{"formula": "tetragonal Ni4MnFe3", "sg": "I4/mmm", "xc": "mBEEF", "remark": "doubtful: it includes the strain energy of another functional's geometry", "mixing energy relative to NiFe and NiMn in the P4/mmm structure [meV per atom]": 72.23}